| crystal | system | functional | remark | result |
|---|---|---|---|---|
| clean Mo(110) surface | bis(cyclopentadienyl)dihydridomolybdenum adsorbed on a full inhibitor layer of acetic acid (bound by AcOH → C2H3O* + O* + ½ H2; 3.9 per nm²), supercell area 1.54 nm², p_gas = 10 Pa | transition-state theory on optB88-vdW//r2SCAN+rVV10 | not checked against measurements; with estimated vibrations | log₁₀ of the equilibrium fractional surface coverage of the undissociated molecule at 250 °C, reactions excluded -4.7 |
| bare TiN(100) | MoCl5 adsorbed on a full inhibitor layer of 2,2,6,6-tetramethyl-3,5-heptanedione (enol) (bound by Hthd → C11H19O2* + ½ H2; 1.7 per nm²), 1.78 nm² cell, gas at 10 Pa | transition-state theory on r2SCAN+rVV10 | not checked against measurements; with estimated vibrations | log₁₀ of the equilibrium fractional surface coverage of the undissociated molecule at 400 °C, reactions excluded 0.0 |
| amorphous Al2O3 with 7.2 OH per nm² | reaction O-H* + InCp → O-In* + CpH (InCp = (cyclopentadienyl)indium) at a full inhibitor layer of aniline (bound by aniline + OH* → C6H6N* + H2O; 4.5 per nm²), 1.11 nm² cell, gas at 10 Pa | transition-state theory on r2SCAN+rVV10 | not checked against measurements; one patch of a glass that a learned potential made; the slab has a lower form; with estimated vibrations | log10 of the net turnover frequency in s⁻¹ at 150 °C, neglecting competing reactions -18.6; log10 of the net turnover frequency in s⁻¹ at 250 °C, neglecting competing reactions -15.0; log10 of the net turnover frequency in s⁻¹ at 350 °C, neglecting competing reactions -12.5 |
| clean W(110) surface | reaction Hf(NMe2)4 → Hf(NMe2)3* + NMe2* (Hf(NMe2)4 = tetrakis(dimethylamido)hafnium) at a full inhibitor layer of (3-aminopropyl)triethoxysilane (bound by APTES → SiC7H18NO2* + C2H5O*; 1.3 per nm²), 1.48 nm² surface unit cell | optB88-vdW//r2SCAN+rVV10 | not checked against measurements; an unconfirmed saddle; its electronic state is in doubt; the reference layer relaxed to a lower form | activation barrier relative to the adsorbed state 2.92 eV |
| bare Cu(111) | bis(cyclopentadienyl)dimethylhafnium adsorbed on a full inhibitor layer of acetylacetone (enol) (bound by Hacac → C5H7O2* + ½ H2; 2.7 per nm²), 1.48 nm² cell, gas at 10 Pa | transition-state theory on rev-vdW-DF2//r2SCAN+rVV10 | not checked against measurements; with estimated vibrations | log₁₀ of the equilibrium fractional surface coverage of the undissociated molecule at 250 °C, reactions excluded -9.1 |
| bare Ru(0001) | reaction Ir(acac)3 → C15H20IrO6* + H* (by C-H scission; Ir(acac)3 = tris(acetylacetonato)iridium) at a full inhibitor layer of (dimethylamino)trimethylsilane (bound by SiMe3(NMe2) → SiC5H14N* + ½ H2; 1.9 per nm²), less one molecule per cell,, 1.57 nm² cell | r2SCAN+rVV10 | - | partial charge of the reacting Ru atom at the transition state from Bader analysis 0.09 e; partial charge of the reacting C atom at the transition state from Bader analysis -0.10 e; partial charge of the reacting H atom at the transition state from Bader analysis -0.05 e |
| amorphous HfO₂ surface with an OH density of 6.7 nm⁻² | reaction [C6H6N]* + GaMe3 → Me* + [C6H6N]GaMe2 (GaMe3 = trimethylgallium) at a full inhibitor layer of aniline (bound by aniline + OH* → C6H6N* + H2O; 4.2 per nm²), 1.19 nm² surface unit cell | rev-vdW-DF2//r2SCAN+rVV10 | not checked against measurements; from a constrained structure, not a true saddle; one patch of a glass that a learned potential made | transition-state level, with the zero of energy at the separated reactants 1.39 eV; activation barrier relative to the adsorbed state 1.84 eV |
| a-Si₃N₄ surface bearing 4.3 NH₂ groups and 4.3 NH groups per nm² | reaction C4H7O2* + H2O → nPrCOOH + OH* at a full inhibitor layer of butanoic acid (bound by nPrCOOH + NH2* → C4H7O2* + NH3; 4.3 per nm²), supercell area 1.16 nm², p_gas = 10 Pa | transition-state theory on rev-vdW-DF2//r2SCAN+rVV10 | r2SCAN+rVV10 missed its lab check on layers' densities and losses; a higher saddle may lie on the way; a lower path may exist; an unconfirmed saddle; its edge-sharing tetrahedra may be unusually reactive; one patch of a glass that a learned potential made; the slab has a lower form; with estimated vibrations | Arrhenius activation energy of the reaction from the adsorbed state at 250 °C 0.92 eV; log10 of the rate constant from the adsorbed state in s⁻¹ at 250 °C 5.8; log k_b (base 10, backward reaction, s⁻¹) at 250 °C 7.2; log10 of the reaction probability per impingement at T = 250 °C -5.3 |
| native oxide of Co metal (wurtzite CoO(0001) model, 5.7 bridging OH groups per nm²) | reaction C3H9OSi* + H* → C3H10OSi at a full inhibitor layer of (dimethylamino)trimethylsilane (bound by SiMe3(NMe2) + H* → SiC3H9* + C2H7N; 2.8 per nm²), 1.40 nm² surface unit cell | transition-state theory on r2SCAN+rVV10 | this method missed its lab check on layers' densities and losses | Arrhenius activation energy for desorption of the gaseous product at 250 °C 1.13 eV; log10 A (s⁻¹) for desorption of the gaseous product at 250 °C 17.7; log10 k_des (k_des in s⁻¹) for the gaseous product at 250 °C 6.8 |
| amorphous SiO₂ surface with an OH density of 4.1 nm⁻² | (cyclopentadienyl)tris(dimethylamido)hafnium adsorbed on a full inhibitor layer of (dimethylamino)dimethyl(octyl)silane (bound by SiMe2(nOct)(NMe2) + H* → SiC10H23* + C2H7N; 2.8 per nm²), 1.45 nm² surface unit cell | r2SCAN+rVV10 | one patch of a glass that a learned potential made; the slab has a lower form | minimum molecule–inhibitor H–H distance 2.20 Å; precursor Hf height above the top non-hydrogen atom of the undisturbed layer -1.1 Å; Bader charge of the adsorbate 0.03 e |
| clean Pt(111) surface | reaction C4H7O* → C3H7* + CO* at a full inhibitor layer of butanal (bound by butanal → C4H7O* + ½ H2; 5.4 per nm²), 1.67 nm² surface unit cell | RPBE//r2SCAN+rVV10 | r2SCAN+rVV10 missed its lab check on layers' densities and losses; the reference surface relaxed to a lower form | activation energy (E_act) 2.09 eV |
| amorphous MoO₃ with an OH density of 4.1 nm⁻², as a model of native Mo oxide | reaction [C2H5O]* + MoO2Cl2 → Cl* + [C2H5O]MoO2Cl at a full inhibitor layer of ethanol (bound by EtOH + OH* → C2H5O* + H2O; 3.4 per nm²), less one molecule per cell,, supercell area 1.46 nm², p_gas = 10 Pa | transition-state theory on ωB97M-V//r2SCAN+rVV10 | not checked against measurements; from a constrained structure, not a true saddle; in the adsorbed product the ligand only bridges to the surface; one patch of a glass that a learned potential made; the constraint may raise the top; the products lie above the transition state; with estimated vibrations | log10 of the net turnover frequency in s⁻¹ at 250 °C, neglecting competing reactions 3.2; log10 of the net turnover frequency in s⁻¹ at 400 °C, neglecting competing reactions 3.0; log10 of the net turnover frequency in s⁻¹ at 550 °C, neglecting competing reactions 2.4 |
| bare cubic TaN(100), distorted | reaction aniline → C6H6N* + H* (by C-H scission, on the surface's metal atoms), 1.54 nm² cell | RPBE//r2SCAN+rVV10 | not checked against measurements; a structure isn't fully relaxed; its electronic state is in doubt; the ideal slab's distortion is peculiar to this cell | reaction energy from the separated reactants to the adsorbed products, with the surface annealed -0.98 eV |